Hg7Rb2 (P-3m1); PBEsol; cell volume per atom 29.1 Å³/atom